Simulation summary

Crystal & Symmetry & Case & Method & Remark & Result \\
\hline
PdIrRe$_6$ & P-6m2 & in the Mn$_6$IrPd lattice & r²SCAN & - & density of states within about 0.2 eV of the Fermi energy 0.403 states/eV per atom \\
graphite (carbon) & P6$_3$/mmc & [1-100], [11-20] shear strain component = +2.25% & GFN1-xTB (tight binding) & - & elastic strain energy 5.615 meV per atom; shear stress 9.349 GPa \\
SrH4As2O8 & P-1 & - & HSE06@PBE & - & calculated E$_g$^dir 5.748 eV \\
FeScCl$_6$ & - & 2D sheet, biaxially strained in plane by -1% & PW91 & doubtful & directionally averaged hole effective mass (harmonic mean) 3.839 mₑ \\
ordered CuCl$_{0.5}$I$_{0.5}$ & P3m1 & - & GFN1-xTB (tight binding) & - & softest optical mode frequency at q = 0 (negative if unstable) 45.82 cm⁻¹ \\
ScGaN2 & R-3m & - & GW (G0W0@PBE) & - & calculated E$_{gap}$ 2.67 eV \\
AgInS$_2$ (silver indium disulfide) & P3m1 & - & RPBE & - & electronic density of states at the Fermi level N(E$_F$) 0.242 states/eV per atom; mean Fermi speed 2.011 10⁵ m/s \\
CoFeMo$_4$B$_4$ & P4/m & (110) biaxial strain, ε$_∥$ = +2%, ε$_⊥$ = 0 & revPBE & - & calculated E$_{gap}$ 0.00 eV \\